HgMnTeO6 in Pna21; HSE06; calculated band-gap energy 2.9 eV
YScZrPbB3N in P-6m2; PBEsol; bulk elastic modulus 130 GPa
orthorhombic SrCuGe (strontium copper germanide) in Pnma; r2SCAN; density 5.21 g cm⁻³; E_coh 3.60 eV atom⁻¹; N(E_F) 0.412 per eV per atom
orthorhombic Ru-Os compound RuOs in Pmma; PBEsol; density 17.79 g cm⁻³; formation energy ΔE_cp relative to the most competing phases -2 meV per atom; N(E_F) 0.63 per eV per atom
rhombohedral Sr4IrO6 (strontium iridium oxide) in R-3c; r2SCAN+rVV10 (remark: the magnetic order is undecided); max. atomic moment 0.47 Bohr magnetons; net magnetization 0.07 T; energy gain of the FM state over the most stable alternative spin configuration 0.0 meV per magnetic atom
GaSnBi2 in I-42d; r2SCAN+rVV10; average volume per atom 37 A^3/atom
orthorhombic CsLu2CuTeSe3 in Cmcm; r2SCAN+rVV10; enthalpy of formation -1.6 eV atom⁻¹
tetragonal Ag8Te (silver telluride) in P4/nmm; r2SCAN+rVV10; magnetic moment 0.0 μB per atom
Na2BaLa2Ti4O13 in I4/mmm; r2SCAN; calculated band-gap energy 2.4 eV
Mo36N19 in Cm; r2SCAN; enthalpy of formation -0.4 eV atom⁻¹
monoclinic LiAs3O8 in P2_1/c; HSE06; calculated band-gap energy 3.1 eV
trigonal Ge3SiO8 in P3_121; r2SCAN; magnetic moment 0.0 μB per atom
orthorhombic CoNiSi (cobalt nickel silicide) in Pmc2_1, (130)-oriented surface; RPBE; O adsorption energy (RPBE) -0.24 eV; C adsorption energy (RPBE) 1.82 eV; carbon adsorption energy minus oxygen adsorption energy calculated with the RPBE functional 2.06 eV
cubic Zr3Zn3N (zirconium zinc nitride) in Fd-3m; r2SCAN; calculated band-gap energy 0.0 eV
triclinic Ga8B7N7Cl24 in P1; r2SCAN; density 2.42 g cm⁻³; formation energy ΔE_cp relative to the most competing phases 8 meV per atom; E_coh 4.14 eV atom⁻¹
trigonal barium tetragermanate in P321; HSE06 with spin-orbit coupling where it matters, over all directions; effective mass of electrons 0.39 m₀
rhombohedral HgHfO3 (mercury hafnium oxide) in R-3c; HSE06; average volume per atom 13 A^3/atom
monoclinic GeTeO4 in P2_1/m; HSE06; calculated smallest direct band-gap energy E_g,dir 5.08 eV
PbBrF in P4/nmm, (001) surface; r2SCAN+rVV10; E_vac − E_VBM 7.4 eV
monoclinic RbSbS3 in P2_1, gap: HSE06, wavelength: 589, thickness: 500; r2SCAN+rVV10; calculated E_P at the smallest direct gap 0.01 eV
BaLa2O4 in P1; HSE06; magnetic moment 0.0 μB per atom
triclinic CH3NH3TlGe2Cl6 in P1; r2SCAN+rVV10; density 3.10 g cm⁻³; formation energy ΔE_cp relative to the most competing phases 33 meV per atom; E_coh 3.39 eV atom⁻¹
triclinic Zn22Be3S24 (zinc beryllium sulfide) in P1; r2SCAN; magnetic moment 0.0 μB per atom
orthorhombic ScMn2Fe4InSn5 in Amm2; r2SCAN; density 7.91 g cm⁻³; E_coh 3.80 eV atom⁻¹; N(E_F) 0.476 per eV per atom
Ti6O7 in Fm-3m; r2SCAN; enthalpy of formation -2.9 eV atom⁻¹
rhombohedral La-Ru-Ir compound La12RuIr6 in R-3; r2SCAN; shear modulus of elasticity 18 GPa; E-modulus 50 GPa
monoclinic Ba10As2Se7 in P2_1/c; r2SCAN; density 4.79 g cm⁻³; formation energy ΔE_cp relative to the most competing phases 27 meV per atom; E_coh 4.40 eV atom⁻¹
cubic Sr4MnTi3O12 (strontium manganese titanium oxide) in Im-3m; r2SCAN+U; density 5.26 g cm⁻³; formation energy ΔE_cp relative to the most competing phases 3 meV per atom
Ca8Ni15SiO24(O2)8 in Pm; r2SCAN+U; enthalpy of formation -1.5 eV atom⁻¹
tetragonal TlLaMgTeO6 in P4/nmm, (001)-oriented surface; r2SCAN+rVV10; E_vac − E_VBM 4.9 eV
CsBa20O20 in Cmmm; r2SCAN+rVV10; magnetic moment 0.0 μB per atom
orthorhombic Li2MgCl4 (lithium magnesium chloride) in Imma, (101)-oriented surface; r2SCAN+rVV10; surface energy γ 0.3 J m-2